perturbation theory for the dielectric response (r²SCAN) gives MgCd₃Te₄ (space group P4̄3m, no. 215) an electronic dielectric constant used for the polaron calculation of 6.69.
r²SCAN predicts that Ca₂Ta₂O₇ (space group Fd3̄m, no. 227) has an electronic dielectric constant used for the polaron calculation of 4.48, a static dielectric constant used in the polaron calculation of 61.6 and a mean LO-phonon energy E_LO of 77 meV.
r²SCAN gives Bi₃Al₅O₁₂ (space group Ia3̄d, no. 230) an electronic dielectric constant used for the polaron calculation of 4.54, a static dielectric constant used in the polaron calculation of 35.1 and a mean LO-phonon energy E_LO of 57 meV.
r²SCAN gives ZrTaO4 (space group P21/c) an electronic dielectric constant used for the polaron calculation of 6.90, a static dielectric constant used in the polaron calculation of 33.6 and a mean LO-phonon energy E_LO of 67 meV.